DFT results

With LAK with a full core hole on r2SCAN geometries, we obtain for an O atom (neighbours Ga at 1.83 Å (which has 4 O), Zn at 2.07 Å (5 O), In at 2.25 Å (6 O)) in a-InGaZnO4 (pristine, quenched model 5, 1 eV broadening, energies calibrated against the measured ZnO peak) (remark: not checked against measurements; a learned potential made the glass) a σ_peak (O K-edge absorption, 1st of 3 peaks) of 1.19 Mb, a σ_peak (O K-edge, 2nd of 3 peaks) of 0.63 Mb and an absolute height of the 3rd of 3 oxygen K-edge absorption peaks of 0.33 Mb.